- amorphous InGaZnO4, reaction In-O + H2 → In-H + H-O of one molecule with one In-O bond, at one 2.09 Å bond picked for a low transition state, with the attacked In bonded to 5 O, and the leaving O to 1 Zn and 2 In at angles of 93° and 132° to the bond, before the molecule comes: r2SCAN+rVV10 (remark: a learned potential made the glass) Bader charge on the attacked In atom 1.92 e, Bader charge of the leaving oxygen -1.24 e